{"compound": "Pb2ZnSnSe2Te2", "space_group": "P-1", "method": "r2SCAN meta-GGA", "mean distance from Zn to its 6 nearest neighbours [Å]": 2.919}
{"compound": "Zn5CdSnO8", "space_group": "Immm", "method": "HSE06 hybrid DFT", "mean distance from Zn to its 6 nearest neighbours [Å]": 2.185}
{"compound": "ZnCdO4", "space_group": "P21/c", "method": "DFT (PBEsol)", "mean distance from Zn to its 6 nearest neighbours [Å]": 2.129, "mean distance from Cd to its 6 nearest neighbours [Å]": 2.282}
{"compound": "Ag₂ZnCoTeO₆", "space_group": "C2", "method": "r2SCAN meta-GGA", "mean distance from Zn to its 6 nearest neighbours [Å]": 2.113, "mean distance from Co to its 6 nearest neighbours [Å]": 2.106}